Simulation summary

Crystal & Space group & Case & Functional & Remark & Result \\
\hline
monoclinic Mg4S3Te & Pm & antimony incorporated on the tellurium sublattice (Sb(Te)) (site 2 of 2), 1 in 4 & r2SCAN+D3(BJ)-ATM & doubtful & total spin moment ms of the cell 0.333 Bohr magnetons; highest spin magnetic moment among all atomic sites 0.097 Bohr magnetons \\
rhombohedral LiScS2 & R-3m & phosphorus incorporated on the sulfur sublattice (P(S)), 1 in 26 & GGA-PBEsol & doubtful: the moment doesn't fit the electron count, so bands are partly filled on this k-mesh & total spin moment ms of the cell 0.819 Bohr magnetons; highest spin magnetic moment among all atomic sites 0.182 Bohr magnetons \\
tetragonal W3MoO12 & P4 & neutral missing oxygen atom (v(O)) (site 5 of 6), 32-atom cell & GGA-PBE & - & total spin moment ms of the cell 0.000 Bohr magnetons; highest spin magnetic moment among all atomic sites 0.000 Bohr magnetons \\
tetragonal In2PAs & P-4m2 & neutral missing arsenic atom (v(As)), 32-atom cell & revPBE & doubtful: the moment doesn't fit the electron count, so bands are partly filled on this k-mesh & total spin moment ms of the cell 0.808 Bohr magnetons; highest spin magnetic moment among all atomic sites 0.029 Bohr magnetons \\
monoclinic Mg5ZnO6 & C2/m & neutral missing magnesium atom (v(Mg)) (site 1 of 3), 24-atom cell & GGA-PBEsol & - & total spin moment ms of the cell 1.999 Bohr magnetons; highest spin magnetic moment among all atomic sites 0.235 Bohr magnetons \\
trigonal YGa2N3 & P3m1 & zinc incorporated on the gallium sublattice (Zn(Ga)) (site 2 of 2), 1 in 8 & PBEsol+U & - & total spin moment ms of the cell 0.999 Bohr magnetons; highest spin magnetic moment among all atomic sites 0.144 Bohr magnetons \\
beta-silicon nitride & - & carbon incorporated on the nitrogen sublattice (C(N)) (site 1 of 2), 1 in 16 & GGA-PBE & doubtful & total spin moment ms of the cell 1 Bohr magnetons \\
rhombohedral GaAlO3 & R-3 & mercury incorporated on the gallium sublattice (Hg(Ga)), 1 in 8 & PBE+U & - & total spin moment ms of the cell 1 Bohr magnetons; highest spin magnetic moment among all atomic sites 0.182 Bohr magnetons \\
KNaLi2Se2 & P4mm & P substituting for Se (site 1 of 2), under +1% of biaxial strain in the (001) plane, 25% P & WC & - & total spin moment ms of the cell 1 Bohr magnetons; highest spin magnetic moment among all atomic sites 0.512 Bohr magnetons \\
W2S3Se & R3m & neutral W vacancy (next to 3 S and 3 Se), 24-atom cell & revTPSS & doubtful: the moment doesn't fit the electron count, so bands are partly filled on this k-mesh & total spin moment ms of the cell 1.417 Bohr magnetons; highest spin magnetic moment among all atomic sites 0.191 Bohr magnetons \\
triclinic Mg4SnGeSi2N8 & P1 & boron incorporated on the silicon sublattice (B(Si)) (site 1 of 2), 1 in 4 & r²SCAN & - & total spin moment ms of the cell 1 Bohr magnetons; highest spin magnetic moment among all atomic sites 0.320 Bohr magnetons \\
tetragonal HZO (HfZrO4) & I41/a & yttrium incorporated on the zirconium sublattice (Y(Zr)), 1 in 4 & SCAN & - & total spin moment ms of the cell 0.998 Bohr magnetons; highest spin magnetic moment among all atomic sites 0.118 Bohr magnetons \\